Computed values

Within transition-state theory on r²SCAN+rVV10, methoxo(methyl)bis(methylcyclopentadienyl)hafnium adsorbed on a full inhibitor layer of acetylacetone (enol) (bound by Hacac + NH2* → C5H7O2* + NH3; 3.4 per nm²) on amorphous Si3N4 with surface densities of 4.3 NH2 and 4.3 NH per nm² (slab cell with a surface area of 1.16 nm²) (remark: not checked against measurements; one patch of a glass that a learned potential made; the slab has a lower form; with estimated vibrations) is found to have an Arrhenius activation energy of molecular desorption at 250 °C of 0.69 eV, a log10 of the pre-exponential for desorption of the adsorbed molecule without reaction, in s⁻¹, at 250 °C of 18.8, a lg(k_des/s⁻¹), molecular desorption, T = 150 °C of 10.5 and a lg(k_des/s⁻¹), molecular desorption, T = 250 °C of 12.1. 1,2,4-triazole adsorbed on SiOCH model surface of methylated a-SiO2 (2.8 Si-CH3/nm², 1.4 OH/nm²) (slab cell with a surface area of 1.45 nm²) was studied in transition-state theory on r²SCAN+rVV10 (remark: not checked against measurements; one patch of a glass that a learned potential made; the slab may have a lower form), where its Arrhenius activation energy of molecular desorption at 250 °C equals 0.89 eV, its log10 of the pre-exponential for desorption of the adsorbed molecule without reaction, in s⁻¹, at 250 °C equals 17.3, its lg(k_des/s⁻¹), molecular desorption, T = 150 °C equals 6.6, its lg(k_des/s⁻¹), molecular desorption, T = 250 °C equals 8.7, its lg(k_des/s⁻¹), molecular desorption, T = 350 °C equals 10.0 and its lg(k_des/s⁻¹), molecular desorption, T = 450 °C equals 11.0. Bis(cyclopentadienyl)ruthenium adsorbed on bare Ru(0001) (1.01 nm² cell) was studied in transition-state theory on r²SCAN+rVV10 (remark: crowded by its periodic images; the adsorbed molecule has a nearly broken bond), where its Arrhenius activation energy of molecular desorption at 250 °C equals 2.72 eV, its log10 of the pre-exponential for desorption of the adsorbed molecule without reaction, in s⁻¹, at 250 °C equals 16.7, its lg(k_des/s⁻¹), molecular desorption, T = 150 °C equals -15.7, its lg(k_des/s⁻¹), molecular desorption, T = 250 °C equals -9.5, its lg(k_des/s⁻¹), molecular desorption, T = 350 °C equals -5.3 and its lg(k_des/s⁻¹), molecular desorption, T = 450 °C equals -2.3. WF6 adsorbed on a full inhibitor layer of acetic acid (bound by AcOH + OH* → C2H3O2* + H2O; 5.4 per nm²), less one molecule per cell, on OH-terminated amorphous Al2O3 (7.2 OH nm⁻²) (slab cell with a surface area of 1.11 nm²) was studied in transition-state theory on HSE06-D3(BJ)//r²SCAN+rVV10 (remark: not checked against measurements; one patch of a glass that a learned potential made; the reference layer relaxed to a lower form; the slab has a lower form; with estimated vibrations), where its Arrhenius activation energy of molecular desorption at 400 °C equals 0.44 eV, its lg(k_des/s⁻¹), molecular desorption, T = 250 °C equals 11.2, its lg(k_des/s⁻¹), molecular desorption, T = 400 °C equals 12.2 and its lg(k_des/s⁻¹), molecular desorption, T = 550 °C equals 12.8.